Computed values

formula & system & theory & remark & thermodynamic charge transition level ε(+3/+2) referenced to the GaN valence band maximum [eV] & thermodynamic charge transition level ε(+2/+1) referenced to the GaN valence band maximum [eV] \\
\hline
N-vacancy defect near the interface between Si3N4 and GaN(1-100) & 1.3 Å into the amorphous Si3N4 from interface 2, at a site bonded to 3 Si & TASK & one site in one model; a metastable level in HSE06; the defect moves or rebonds away from this site; not converged with the cell's size; the same calculation in HSE06 missed its lab check & 1.68 & 1.43 \\